First-principles data

tetragonal Rh8Ge in #139 (-3% biaxial strain in the (110) plane) was studied in r2SCAN+rVV10, where its DOS within ~0.2 eV of EF equals 1.324 states/eV per atom.

Within HSE03, WMo2Pt in Amm2 is found to have a DOS within ~0.2 eV of EF of 0.667 states/eV per atom.

Within DFT-LDA, Heusler Co2FeGe (remark: doubtful: the average over energy may be far from the value at the Fermi level itself, and can even change the other way) is found to have a DOS within ~0.2 eV of EF of 1.359 states/eV per atom.

tetragonal GaNi5P in #123 was studied in AM05, where its DOS within ~0.2 eV of EF equals 0.183 states/eV per atom.

monoclinic Pt3SSe3Te2 in #8 (+2% biaxial strain in the (001) plane) was studied in hybrid DFT (HSE06), where its DOS within ~0.2 eV of EF equals 0.223 states/eV per atom.

Within DFT (r2SCAN), Ga2Al2NSb3 in P3m1 is found to have a DOS within ~0.2 eV of EF of 0.098 states/eV per atom.

MgPt2Al in P4/mmm (+1% uniaxial strain along [001]) was studied in LAK, where its DOS within ~0.2 eV of EF equals 0.251 states/eV per atom and its mean carrier speed at the Fermi energy equals 8.330 10⁵ m/s.

Within DFT (PBEsol), orthorhombic BiTa5 in #65 (on the lattice of Zr5Bi) is found to have a DOS within ~0.2 eV of EF of 1.076 states/eV per atom.

monoclinic V3Te2Se4 in #8 (+2% uniaxial strain along [010], other dimensions held) was studied in rev-vdW-DF2, where its DOS within ~0.2 eV of EF equals 0.559 states/eV per atom, its E_strained − E_unstrained equals 2.702 meV per atom and its σ_uniaxial (tensile > 0) equals 2.158 GPa.

Within DFT (r2SCAN), tetragonal MoNb5 in #123 is found to have a DOS within ~0.2 eV of EF of 1.149 states/eV per atom.

Within r2SCAN+rVV10, monoclinic ordered Tl2S0.5Se0.5 in #12 (-2.4% biaxial strain in the (010) plane, other dimensions held) is found to have a DOS within ~0.2 eV of EF of 0.083 states/eV per atom.

Within BEEF-vdW, trigonal ordered Sr0.25Ca0.75Cu in #156 (-2% uniaxial strain along [1-100]) is found to have a DOS within ~0.2 eV of EF of 0.565 states/eV per atom.

Within DFT (r2SCAN), cubic CuNi in #221 is found to have a DOS within ~0.2 eV of EF of 1.385 states/eV per atom, a mean carrier speed at the Fermi energy of 2.058 10⁵ m/s, a spin polarization around the Fermi energy of -70.12 % and a maximum local spin moment of 0.235 μ_B.

orthorhombic RhTa5 in #65 was studied in DFT-LDA, where its DOS within ~0.2 eV of EF equals 0.743 states/eV per atom.

Within DFT (PBEsol), CaCuZn2Se4 in I-42m is found to have a DOS within ~0.2 eV of EF of 0.934 states/eV per atom.

Within DFT (PBEsol), tetragonal InAg4Sc5 in #123 (+1.5% biaxial strain in the (001) plane) is found to have a DOS within ~0.2 eV of EF of 0.886 states/eV per atom, an E_strained − E_unstrained of 2.463 meV per atom and a mean in-plane normal stress in the tension-positive convention of 1.411 GPa.

Within AM05, tetragonal Pd4ScCa2Ge3 in #115 is found to have a DOS within ~0.2 eV of EF of 0.492 states/eV per atom.

Within DFT (r2SCAN), cubic NiPtBa2S6 in #225 (at 3 GPa) is found to have a DOS within ~0.2 eV of EF of 1.022 states/eV per atom.

Within DFT (PBEsol), orthorhombic CuV2Si in #40 is found to have a DOS within ~0.2 eV of EF of 0.863 states/eV per atom.

rhombohedral ordered Al0.5Ga0.5 in #166 (-0.5% biaxial strain in the (0001) plane) was studied in AM05, where its DOS within ~0.2 eV of EF equals 0.395 states/eV per atom and its mean carrier speed at the Fermi energy equals 14.18 10⁵ m/s.

tetragonal AgAu5P in #123 was studied in WC, where its DOS within ~0.2 eV of EF equals 0.325 states/eV per atom.

trigonal Cr2Ta4C3 in #156 was studied in DFT-LDA (remark: doubtful: the average over energy may be far from the value at the Fermi level itself, and can even change the other way), where its DOS within ~0.2 eV of EF equals 0.399 states/eV per atom.

hexagonal GaZnCo4N2 in #187 was studied in DFT (r2SCAN), where its DOS within ~0.2 eV of EF equals 0.425 states/eV per atom.

Within DFT-LDA, tetragonal GaFeMn2 in #123 is found to have a DOS within ~0.2 eV of EF of 0.842 states/eV per atom, a mean carrier speed at the Fermi energy of 2.533 10⁵ m/s, a spin polarization around the Fermi energy of 12.19 %, a maximum local spin moment of 1.759 μ_B, a MAE per atom (> 0 for easy axis) of 0.074 meV per atom and a magnetocrystalline anisotropy energy density (positive for an easy axis) of 1.029 MJ/m³.

Within optB88-vdW, tetragonal AgZrSc4 in #123 is found to have a DOS within ~0.2 eV of EF of 1.554 states/eV per atom.

orthorhombic FeMnGe in #59 (+2.4% biaxial strain in the (001) plane) was studied in DFT (PBEsol), where its DOS within ~0.2 eV of EF equals 0.591 states/eV per atom, its spin polarization around the Fermi energy equals -44.00 %, its maximum local spin moment equals 2.803 μ_B, its MAE per atom (> 0 for easy axis) equals -0.089 meV per atom, its magnetocrystalline anisotropy energy density (positive for an easy axis) equals -1.099 MJ/m³ and its orbital moment of the most magnetic element equals 0.026 μ_B.

tetragonal InAg2Rh3 in #123 was studied in PBEsol+SOC, where its DOS within ~0.2 eV of EF equals 1.203 states/eV per atom, its maximum local spin moment equals 0.766 μ_B and its highest atom-resolved orbital moment mL in absolute value equals 0.126 μ_B.

Within DFT (r2SCAN), tetragonal Mn2WVTa4 in #123 (+3% biaxial strain in the (001) plane) is found to have a DOS within ~0.2 eV of EF of 0.764 states/eV per atom and a mean in-plane normal stress in the tension-positive convention of 11.42 GPa.

Pt3Ni2 in P-1 (spins ferromagnetic) was studied in hybrid DFT (HSE06), where its DOS within ~0.2 eV of EF equals 0.341 states/eV per atom, its spin polarization around the Fermi energy equals -16.85 % and its maximum local spin moment equals 1.333 μ_B.

Within DFT (PBEsol), cubic Ni3Si (trinickel silicide) in #225 (on the lattice of Fe3Si) is found to have a DOS within ~0.2 eV of EF of 0.667 states/eV per atom, a mean carrier speed at the Fermi energy of 4.524 10⁵ m/s, an elastic stiffness c11 of 203.1 GPa, an elastic stiffness c12 of 230.2 GPa, an elastic stiffness c44 of 120.1 GPa and a maximum local spin moment of 0.000 μ_B.

tetragonal Ni6FeGe in #123 (-0.8% uniaxial strain along [001]) was studied in DFT-LDA, where its DOS within ~0.2 eV of EF equals 0.787 states/eV per atom, its spin polarization around the Fermi energy equals -33.33 % and its maximum local spin moment equals 2.756 μ_B.

Within DFT-LDA, GeS in Amm2 is found to have a DOS within ~0.2 eV of EF of 0.074 states/eV per atom.